orthorhombic La₄Ni₃O₁₀ (Cmce, #64) by r2SCAN => density 7.15 g/cm^3, formation energy with respect to competing phases -2 meV atom⁻¹, cohesion energy 6.11 eV/atom, D(EF) 0.11 per eV per atom [observed: La4Ni3O10 (Fmmm): density = 7.16 g/cm³ (powder, 298 K, from literature cell parameters, X-ray density)]
RuCd₂Sb (P4₂/mnm, #136) by r2SCAN => density 8.27 g/cm^3, formation energy with respect to competing phases 117 meV atom⁻¹, cohesion energy 2.74 eV/atom, D(EF) 0.07 per eV per atom